Calculated properties

r2SCAN+rVV10 predicts that Cr4SnTe8 (No. 166) has an electric field gradient V_zz at Sn of -5.72 ×10²¹ V/m² and a quadrupole asymmetry parameter for tin of 0.00.
r²SCAN predicts that CaCoSi2 (No. 63) has an electric field gradient V_zz at Ca of -2.77 ×10²¹ V/m², a quadrupole asymmetry parameter for calcium of 0.79, a modulus of the calcium nuclear quadrupole coupling e²Qq/h of 2.73 MHz, a highest pure quadrupole resonance frequency of calcium of 0.545 MHz, an electric field gradient V_zz at Co of -3.43 ×10²¹ V/m² and a quadrupole asymmetry parameter for cobalt of 0.24.
r²SCAN gives SrIrAl2 (R3m) an electric field gradient V_zz at Sr of -10.6 ×10²¹ V/m², a quadrupole asymmetry parameter for strontium of 0.00, a modulus of the strontium nuclear quadrupole coupling e²Qq/h of 78.2 MHz and a highest pure quadrupole resonance frequency of strontium of 13.0 MHz.
r2SCAN+rVV10 predicts that C8H5FO4 (No. 11) has an electric field gradient V_zz at F of 27.8 ×10²¹ V/m² and a quadrupole asymmetry parameter for fluorine of 0.20.
r²SCAN gives HfCoAs (No. 62) an electric field gradient V_zz at Hf of -10.3 ×10²¹ V/m², a quadrupole asymmetry parameter for hafnium of 0.30, a modulus of the hafnium nuclear quadrupole coupling e²Qq/h of 837 MHz, a highest pure quadrupole resonance frequency of hafnium of 178 MHz, an electric field gradient V_zz at Co of 1.71 ×10²¹ V/m² and a quadrupole asymmetry parameter for cobalt of 0.17.
r²SCAN gives Sc4NbCo5 (No. 123) an electric field gradient V_zz at Nb of 5.90 ×10²¹ V/m², a quadrupole asymmetry parameter for niobium of 0.00, a modulus of the niobium nuclear quadrupole coupling e²Qq/h of 45.7 MHz and a highest pure quadrupole resonance frequency of niobium of 7.61 MHz.
r2SCAN+rVV10 predicts that C14H8Cl4K2O5 (No. 15) has an electric field gradient V_zz at K of -1.77 ×10²¹ V/m², a quadrupole asymmetry parameter for potassium of 0.67, a modulus of the potassium nuclear quadrupole coupling e²Qq/h of 2.58 MHz and a highest pure quadrupole resonance frequency of potassium of 1.39 MHz.
r2SCAN+rVV10 predicts that Cs2LiCeAt6 (Fm-3m) has an electric field gradient V_zz at Cs of 0.00 ×10²¹ V/m², an electric field gradient V_zz at Li of 0.00 ×10²¹ V/m², an electric field gradient V_zz at Ce of 0.00 ×10²¹ V/m², an electric field gradient V_zz at At of 24.2 ×10²¹ V/m² and a quadrupole asymmetry parameter for astatine of 0.00.